DFT results

formula; space group; system; measured; method; remark; result
Ag2AuCu2In7; P2, #3; -2% biaxial strain parallel to (001); -; PBEsol; -; "density of states within about 0.4 eV of the Fermi level 0.351 states/eV per atom; mean in-plane stress, positive in tension -1.833 GPa"
ClIn4La3; I4/mcm, #140; -4.5% biaxial strain parallel to (100); -; PBEsol; -; "density of states within about 0.4 eV of the Fermi level 0.432 states/eV per atom; energy relative to the unstrained cell 52.16 meV/atom; mean in-plane stress, positive in tension -7.264 GPa"
NiSi; Pnma, #62; with the lattice vectors of PtSi; -; PBEsol; -; density of states within about 0.4 eV of the Fermi level 0.383 states/eV per atom
MoReS4; P-3m1, #164; at 6 GPa; -; r2SCAN; doubtful; density of states within about 0.4 eV of the Fermi level 0.397 states/eV per atom
Mo2Re2S7Se; P3m1; -; -; r2SCAN; -; density of states within about 0.4 eV of the Fermi level 0.388 states/eV per atom
W2MoVS8; Pmm2; +1.5% biaxial strain in the (010) plane, other dimensions held; -; r2SCAN; -; density of states within about 0.4 eV of the Fermi level 0.221 states/eV per atom
FeMnNiPt; Pmm2, #25; +1% biaxial strain parallel to (010); -; PBE; doubtful; "density of states within about 0.4 eV of the Fermi level 0.947 states/eV per atom; largest spin moment on one atom 3.504 μB; energy relative to the unstrained cell 1.073 meV/atom; mean in-plane stress, positive in tension 1.366 GPa"
CuO; Cmcm, #63; at 1 GPa; -; PBE; -; "density of states within about 0.4 eV of the Fermi level 0.970 states/eV per atom; enthalpy relative to the P63/mmc structure -20.10 meV/atom"
C3Ge3Si4Sn2; P3m1, #156; at 4 GPa; -; r2SCAN; -; density of states within about 0.4 eV of the Fermi level 0.247 states/eV per atom
Pt4S10Ta; C2/m, #12; -2% biaxial strain parallel to (100); -; vdW-DF-cx; doubtful; density of states within about 0.4 eV of the Fermi level 0.264 states/eV per atom
Ag6Cu6SbSn3; Pmm2, #25; -4.5% biaxial strain in (001), no Poisson relaxation; -; PBEsol; doubtful; "density of states within about 0.4 eV of the Fermi level 0.238 states/eV per atom; energy relative to the unstrained cell 58.68 meV/atom"
B8NbTaTi2; Pmmm, #47; -; -; PBE; -; density of states within about 0.4 eV of the Fermi level 0.249 states/eV per atom
VTe2; -; sheet; -; PBE; -; "density of states within about 0.4 eV of the Fermi level 0.740 states/eV per atom; spin polarisation near the Fermi level 70.13 %; largest spin moment on one atom 1.590 μB"
GeNi4Si3Ti4; Pm, #6; -; -; r2SCAN; -; density of states within about 0.4 eV of the Fermi level 0.483 states/eV per atom
ZrTi3V2N6; Pmm2; -1.6% biaxial strain in the (001) plane; -; PBE; -; density of states within about 0.4 eV of the Fermi level 0.550 states/eV per atom
Al5Co2; P6_3/mmc, #194; +0.8% biaxial strain parallel to (0001); -; PBE; -; density of states within about 0.4 eV of the Fermi level 0.281 states/eV per atom
C5GeSi6; P3m1, #156; -; -; LDA; doubtful; density of states within about 0.4 eV of the Fermi level 0.155 states/eV per atom
Nb3O8W; Immm, #71; at 10 GPa; -; PBEsol; -; density of states within about 0.4 eV of the Fermi level 0.438 states/eV per atom
B3CoNi2; Amm2, #38; -; -; PBEsol; -; density of states within about 0.4 eV of the Fermi level 0.398 states/eV per atom
cubic Fe3O4; -; -1% axial strain in the [001] direction; unstrained Fe3O4 (Fd-3m): ordered moment = 4 μB (powder, for Fe, 298 K, A (tetrahedral) site, room temperature uncertain); PBEsol; -; "density of states within about 0.4 eV of the Fermi level 0.498 states/eV per atom; spin polarisation near the Fermi level -64.62 %; largest spin moment on one atom 3.476 μB; energy relative to the unstrained cell 0.463 meV/atom; uniaxial stress, positive in tension -1.337 GPa"
NbHf7Si8; Pmmm; -; -; MS2; -; density of states within about 0.4 eV of the Fermi level 0.486 states/eV per atom
ordered Pt2Ge0.5Si0.5; Pmmn, #59; -; -; r2SCAN; -; density of states within about 0.4 eV of the Fermi level 0.381 states/eV per atom
Mo3ReS8; Imm2, #44; -1% biaxial strain parallel to (010); -; vdW-DF2; -; density of states within about 0.4 eV of the Fermi level 0.254 states/eV per atom
AlGaSb6Tl4; Pm, #6; with the lattice vectors of In4GaAlSb6; -; PBE; doubtful; density of states within about 0.4 eV of the Fermi level 0.112 states/eV per atom
FOV; P2_1/c, #14; -; -; PBEsol; -; "density of states within about 0.4 eV of the Fermi level 0.370 states/eV per atom; spin polarisation near the Fermi level 98.82 %; largest spin moment on one atom 1.850 μB"
CrN2Nb; P4/mmm, #123; treated as non-magnetic; -; LDA; -; "density of states within about 0.4 eV of the Fermi level 0.964 states/eV per atom; energy relative to the ferromagnetic start 241.3 meV per Cr atom"
ordered PdSi0.25Ge0.75; P2_1/m, #11; at 6 GPa; -; PBE; -; density of states within about 0.4 eV of the Fermi level 0.272 states/eV per atom
Co6Ga6Mg; P6/mmm, #191; -; -; PBE; -; "density of states within about 0.4 eV of the Fermi level 0.941 states/eV per atom; spin polarisation near the Fermi level -53.04 %; largest spin moment on one atom 0.615 μB"
GeO5W; Pmma, #51; +1% axial strain in the [100] direction; -; LDA; doubtful; density of states within about 0.4 eV of the Fermi level 0.170 states/eV per atom
O2Sn; Pbcn, #60; with the lattice vectors of PbO2; -; PBEsol; doubtful; density of states within about 0.4 eV of the Fermi level 0.034 states/eV per atom
ordered Zr0.25Ti0.75Si; Cmc2_1, #36; -1.5% biaxial strain parallel to (100); -; r2SCAN; -; "density of states within about 0.4 eV of the Fermi level 0.340 states/eV per atom; energy relative to the unstrained cell 6.259 meV/atom; mean in-plane stress, positive in tension -4.563 GPa"
ordered PdSe1.5S0.5; Pc, #7; at 3 GPa; -; rev-vdW-DF2; -; density of states within about 0.4 eV of the Fermi level 0.560 states/eV per atom